First-principles data

Q: What does G₀W₀@r2SCAN (with r2SCAN's spin-orbit coupling added) give for Nb2O6Sn (space group #15)?
A: The calculated lowest direct energy gap at the G0W0 level including spin–orbit interaction is 3.19 eV and the calculated energy of the minimum direct gap above Eg in G₀W₀ with SO coupling is 0.13 eV.

Task: estimate the G₀W₀@r2SCAN (with r2SCAN's spin-orbit coupling added) result for N3ScY2 (space group #164).
Answer: calculated lowest direct energy gap at the G0W0 level including spin–orbit interaction 1.68 eV and calculated energy of the minimum direct gap above Eg in G₀W₀ with SO coupling 0.61 eV

Q: What does G₀W₀@r2SCAN (with r2SCAN's spin-orbit coupling added) give for Al2MgN4Sn (space group #121)?
A: The calculated lowest direct energy gap at the G0W0 level including spin–orbit interaction is 3.83 eV and the calculated energy of the minimum direct gap above Eg in G₀W₀ with SO coupling is 0.00 eV.

Task: estimate the G₀W₀@r2SCAN (with r2SCAN's spin-orbit coupling added) result for Ag2HgSnSe2S2 (space group C2).
Answer: calculated lowest direct energy gap at the G0W0 level including spin–orbit interaction 0.51 eV and calculated energy of the minimum direct gap above Eg in G₀W₀ with SO coupling 0.00 eV

Q: What does G₀W₀@r2SCAN (with r2SCAN's spin-orbit coupling added) give for Cd2Se3TeZn2 (space group #5)?
A: The calculated lowest direct energy gap at the G0W0 level including spin–orbit interaction is 1.84 eV and the calculated energy of the minimum direct gap above Eg in G₀W₀ with SO coupling is 0.00 eV.

Task: estimate the G₀W₀@r2SCAN (with r2SCAN's spin-orbit coupling added) result for Ag2Ba2HfSe5 (space group #12).
Answer: calculated lowest direct energy gap at the G0W0 level including spin–orbit interaction 1.52 eV and calculated energy of the minimum direct gap above Eg in G₀W₀ with SO coupling 0.36 eV

Task: estimate the G₀W₀@r2SCAN (with r2SCAN's spin-orbit coupling added) result for As2STe2 (space group #12).
Answer: calculated lowest direct energy gap at the G0W0 level including spin–orbit interaction 0.94 eV and calculated energy of the minimum direct gap above Eg in G₀W₀ with SO coupling 0.04 eV

Q: What does G₀W₀@r2SCAN give for KC6O3NH4 (space group #14)?
A: The calculated lowest direct energy gap at the G0W0 level including spin–orbit interaction is 4.20 eV and the calculated energy of the minimum direct gap above Eg in G₀W₀ with SO coupling is 0.19 eV.

Task: estimate the G₀W₀@r2SCAN (with r2SCAN's spin-orbit coupling added) result for O6Sc2W (space group #136).
Answer: calculated lowest direct energy gap at the G0W0 level including spin–orbit interaction 4.10 eV and calculated energy of the minimum direct gap above Eg in G₀W₀ with SO coupling 0.00 eV

Task: estimate the G₀W₀@r2SCAN (with r2SCAN's spin-orbit coupling added) result for Ba2O6SrW (space group #12).
Answer: calculated lowest direct energy gap at the G0W0 level including spin–orbit interaction 4.90 eV and calculated energy of the minimum direct gap above Eg in G₀W₀ with SO coupling 0.13 eV

Task: estimate the G₀W₀@r2SCAN (with r2SCAN's spin-orbit coupling added) result for ThTe2Br2 (space group C2/m).
Answer: calculated lowest direct energy gap at the G0W0 level including spin–orbit interaction 1.26 eV and calculated energy of the minimum direct gap above Eg in G₀W₀ with SO coupling 0.24 eV

Task: estimate the G₀W₀@r2SCAN (with r2SCAN's spin-orbit coupling added) result for P2Br4 (space group P-1).
Answer: calculated lowest direct energy gap at the G0W0 level including spin–orbit interaction 4.17 eV and calculated energy of the minimum direct gap above Eg in G₀W₀ with SO coupling 0.07 eV

Task: estimate the G₀W₀@r2SCAN (with r2SCAN's spin-orbit coupling added) result for La2O7Ti2 (space group #36).
Answer: calculated lowest direct energy gap at the G0W0 level including spin–orbit interaction 4.94 eV and calculated energy of the minimum direct gap above Eg in G₀W₀ with SO coupling 0.16 eV

Q: What does G₀W₀@r2SCAN (with r2SCAN's spin-orbit coupling added) give for CaGeO5Zr (space group #2)?
A: The calculated lowest direct energy gap at the G0W0 level including spin–orbit interaction is 6.51 eV and the calculated energy of the minimum direct gap above Eg in G₀W₀ with SO coupling is 0.01 eV.

Task: estimate the G₀W₀@r2SCAN result for P4S10 (space group P-1).
Answer: calculated lowest direct energy gap at the G0W0 level including spin–orbit interaction 4.19 eV and calculated energy of the minimum direct gap above Eg in G₀W₀ with SO coupling 0.01 eV

Q: What does G₀W₀@r2SCAN (with r2SCAN's spin-orbit coupling added) give for AgBaLaS3 (space group #62)?
A: The calculated lowest direct energy gap at the G0W0 level including spin–orbit interaction is 2.98 eV and the calculated energy of the minimum direct gap above Eg in G₀W₀ with SO coupling is 0.00 eV.

Task: estimate the G₀W₀@r2SCAN (with r2SCAN's spin-orbit coupling added) result for Ca3Hf2O7 (space group Ccce).
Answer: calculated lowest direct energy gap at the G0W0 level including spin–orbit interaction 6.21 eV and calculated energy of the minimum direct gap above Eg in G₀W₀ with SO coupling 0.02 eV

Q: What does G₀W₀@r2SCAN (with r2SCAN's spin-orbit coupling added) give for LiTlHPO3 (space group C2)?
A: The calculated lowest direct energy gap at the G0W0 level including spin–orbit interaction is 6.31 eV and the calculated energy of the minimum direct gap above Eg in G₀W₀ with SO coupling is 0.15 eV.